Simulation summary

formula  system  method  remark  result
short-circuited Pd(001)/PbZr0.5Ti0.5O3(001)/Pd(001) capacitor with a tetragonal P4mm film  16 cation planes thick, ending in (Zr,Ti)O2 below and PbO above, ordered alloy, fcc Pd strained to fit the film, single domain, polarized toward the top interface, planes counted from the interface that the polarization points away from  r2SCAN+rVV10  not checked against measurements  polar cation–anion off-centring along the film normal in cation layer 7 0.37 Å; polar cation–anion off-centring along the film normal in cation layer 8 0.50 Å; polar cation–anion off-centring along the film normal in cation layer 9 0.37 Å; polar cation–anion off-centring along the film normal in cation layer 10 0.50 Å; polar cation–anion off-centring along the film normal in cation layer 11 0.37 Å; polar cation–anion off-centring along the film normal in cation layer 12 0.50 Å
a shorted capacitor of wurtzite Al0.67Sc0.33N (0001) on Ti-ended TiN(111) and under W(110)  8 cation planes thick, ordered alloy with zigzag chains of the rarer cation, rock-salt TiN and bcc W strained to fit the film, abrupt single-domain model, polarized toward the top interface, planes counted from the interface that the polarization points away from  r2SCAN+rVV10  not checked against measurements; the bottom electrode is strained by up to 5.6%  polar cation–anion off-centring along the film normal in cation layer 7 0.53 Å; polar cation–anion off-centring along the film normal in cation layer 8 0.56 Å